DFT results

With harmonic transition-state theory on optB88-vdW//rev-vdW-DF2, we obtain for Mo(C$_{6}$H$_{6}$)* → Mo* + C$_{6}$H$_{6}$* on the Mo(110) surface (remark: the same calculation in rev-vdW-DF2 missed its lab check on barriers; an adsorbate's ring lies on the surface, and has nearly left its metal) a base-10 logarithm of the forward reaction rate constant in s⁻¹ at 200 °C of 9.4, a base-10 logarithm of the forward reaction rate constant in s⁻¹ at 300 °C of 10.0 and a base-10 logarithm of the forward reaction rate constant in s⁻¹ at 400 °C of 10.5.

With r2SCAN meta-GGA, we obtain for antimony at the coincidence-lattice interface of copper (111) with the nitrogen-terminated (111) face of TiN (one solute per 0.66 nm² of interface, lattice-matched at 4:3 surface cells with a 30° twist, mismatch strain of -2.4% and -2.4% taken up by TiN) (remark: not checked against measurements; an idealized interface, with no sites tried inside the TiN) a solute segregation energy to the lowest-energy site from a substitutional site in bulk Cu (negative if bound) of 0.15 eV.

Calculations on Ni(acac)2 adsorbed on Al/Ni-terminated NiAl(110) precovered with 4.9 C2H5 per nm² (1.64 nm² cell, acac: acetylacetonate) with rev-vdW-DF2 yield an adsorbate net charge from Bader charge analysis of 0.00 e, an adsorbate-induced work function change of -0.01 eV and a harmonic ν$_{max}$ of the adsorbate of 3124 cm⁻¹.

Calculations on solid Cr(C14H16)(CO)3 (C14H16 has SMILES C=C(C)CC1=C(C)Cc2ccccc21) (P21/c molecular crystal with 4 formula units in the primitive unit cell) with rev-vdW-DF2 yield a ρ$_{calc}$ of 1.447 g/cm^3 and a length of the unique-axis lattice vector of 13.621 Å.

With DFT (PBEsol), we obtain for the band of the rock of CH3 bonded to N (mixed with the antisymmetric deformation of CH3 bonded to N; the highest in wavenumber of 3 such; one mode per cell) at the reacting site after the step SiMe3(NMe2) → SiMe3* + NMe2* on bare β-Si3N4(0001) (1.5 nm² cell) (remark: such values missed their lab check in r2SCAN+rVV10; the product may have lower forms) a harmonic frequency of 1271 cm⁻¹.

Calculations on CH$_{3}$CH(CH$_{3}$)CH$_{3}$ on the Al/Cu-terminated (101) facet of the θ phase of CuAl$_{2}$ with rev-vdW-DF2 yield a carbon–carbon bond length in the adsorbate of 1.53 Å.

With r2SCAN meta-GGA, we obtain for magnesium-doped Hf$_{0.5}$Zr$_{0.5}$O$_{2}$, monoclinic P21/c polymorph, 6.25% cation-site substitution, 3.12% of O sites vacant as compensation (on a (001) polar-phase template at -2% epitaxial strain, in its own energetically favored orientation, one Hf$_{15}$Zr$_{15}$Mg$_{2}$O$_{62}$ quasirandom configuration) (remark: not checked against measurements) a relative energy (polar Pca2_1 film = 0) of -44.1 meV per formula unit.

With HISS + one-dimensional multiphonon theory with HSE06 coupling, we obtain for a nearest-neighbor F$_\text{O}$–Vac$_\text{O}$ pair in alpha-Al$_{2}$O$_{3}$ (R$\bar{3}$c) (total spin moment of 0 μB in the +1 charge state and 1 μB in the 0 charge state, with a metastable structure in the +1 charge state) (remark: from an extrapolated curve; such values missed their lab check badly, and real capture can be far faster) an electron capture cross section by direct multiphonon emission at 300 K for the defect in charge state +1 of 3.6e-14 cm².

Calculations on a nearest-neighbor N$_\text{O}$–Sr$_\text{Hf}$ pair in monoclinic HfO$_{2}$ (P2$_{1}$/c) (charge +2, spin 1/2, on the O site with 3 Hf at a mean 2.08 Å, about C1 symmetry, nucleus: Hf with 7 O at 2.02 to 2.24 Å and 1 N at 2.56 Å, 2.56 Å from the atom with the most spin) with HSE06 hybrid DFT (remark: the isotropic part lacks core polarization) yield a ¹⁷⁷Hf principal hyperfine coupling constant (smallest in magnitude) of 12.4 MHz, an intermediate-magnitude principal value of the ¹⁷⁷Hf hyperfine tensor of 13.1 MHz and a principal component of A(¹⁷⁷Hf) with the largest absolute value of 15.5 MHz.

With DFT (PBEsol), we obtain for the band of the Mo-O stretch of O bonded to Ga and Mo (one mode per cell) at the reacting site after the step MoO2Cl2 → MoO2Cl* + Cl* on clean GaN(10$\bar{1}$0) slab (1.0 nm² surface cell) (remark: the product may have lower forms) a harmonic frequency of 792 cm⁻¹.

With r2SCAN on PBEsol geometries, we obtain for randomly placed Cu atoms on Ru sites in Ru (P6$_{3}$/mmc) (defect-to-lattice-site ratio 12.0:100) an approximate Ru share of the projected DOS at the Fermi level of 94 % and an approximate Cu share of the projected DOS at the Fermi level of 6 %.

Calculations on the reaction Y-O + H2 → Y-H + H-O of one molecule with one Y-O bond in non-crystalline Y$_{2}$O$_{3}$ (for a single typical 2.29 Å bond, target Y 6-fold coordinated by O, leaving O 4-fold by Y at 99°, 114° and 120° to the bond) with r2SCAN on r2SCAN+rVV10 geometries (remark: the same calculation in r2SCAN+rVV10 missed its lab check on reaction energies; a learned potential made the glass; other bonds change too; the search is unsure in glasses with a metal; the molecule splits at another bond first; the attacked bond doesn't fully break) yield an energy change on reaction, starting from the free gas and the gas-free glass (negative when favoured) of 1.16 eV.